compound; symmetry; case; functional; result; measured
uranium monoantimonide; Fm3̄m; -; TASK; "electronic DOS in a window of about ±0.2 eV centered on the Fermi energy 1.905 states/eV per atom; ⟨v_F⟩ 1.096 10⁵ m/s; spin polarization near E_F 91.83 %; largest local magnetic moment (spin contribution) 2.662 μB"; ordered moment 2.82 μB (rock-salt, for U, neutron scattering)
SrMg₂Hg₆; Immm; +3.6% equibiaxial strain in (001); optB88-vdW; electronic DOS in a window of about ±0.2 eV centered on the Fermi energy 0.335 states/eV per atom; -
Fe₅Pb; P3̄m1; constrained to the Fe₅Ge lattice; AM05; "electronic DOS in a window of about ±0.2 eV centered on the Fermi energy 0.781 states/eV per atom; spin polarization near E_F -18.92 %; largest local magnetic moment (spin contribution) 2.402 μB"; -
ordered Zr₀.₅Ti₀.₅TaN₂; Pmm2; -; DFT (LDA); electronic DOS in a window of about ±0.2 eV centered on the Fermi energy 0.362 states/eV per atom; -
MgCd3Se3Te; Pmm2; +1% biaxial strain in the (001) plane; SOGGA; "electronic DOS in a window of about ±0.2 eV centered on the Fermi energy 0.215 states/eV per atom; ΔE vs. the undeformed cell 1.438 meV/atom; avg. in-plane stress (+ = tension) 1.118 GPa"; -
AgTlVF₆; F4̄3m; -; SCAN; "electronic DOS in a window of about ±0.2 eV centered on the Fermi energy 0.918 states/eV per atom; spin polarization near E_F 100 %; largest local magnetic moment (spin contribution) 1.013 μB"; -
Fe₅Ga₃; Cmmm; -; DFT (r2SCAN); "electronic DOS in a window of about ±0.2 eV centered on the Fermi energy 0.704 states/eV per atom; spin polarization near E_F -49.09 %; largest local magnetic moment (spin contribution) 2.620 μB"; -
Ti3Si5Ge; C2; -; DFT (r2SCAN); "electronic DOS in a window of about ±0.2 eV centered on the Fermi energy 0.390 states/eV per atom; G_VRH 124.1 GPa; Young's modulus (Voigt–Reuss–Hill average) 290.2 GPa; isotropic Poisson ratio (VRH) 0.169; longitudinal sound speed in the polycrystalline material 8.223 km/s; aggregate shear-wave velocity V_S 5.190 km/s"; -
Pt₃AuGa₄; P4/mmm; -; DFT (r2SCAN); electronic DOS in a window of about ±0.2 eV centered on the Fermi energy 0.294 states/eV per atom; -
UCoGa5; P4/mmm; -; BEEF-vdW; electronic DOS in a window of about ±0.2 eV centered on the Fermi energy 0.705 states/eV per atom; -
tetragonal TiIr; -; +1.8% shear deformation between [001] and [100]; DFT (r2SCAN); "electronic DOS in a window of about ±0.2 eV centered on the Fermi energy 0.880 states/eV per atom; ⟨v_F⟩ 4.506 10⁵ m/s; ΔE vs. the undeformed cell 1.205 meV/atom; shear stress σ_s 1.452 GPa"; -
MgSr; Pm3̄m; -; MS-B86bl; "electronic DOS in a window of about ±0.2 eV centered on the Fermi energy 0.924 states/eV per atom; ⟨v_F⟩ 5.141 10⁵ m/s"; -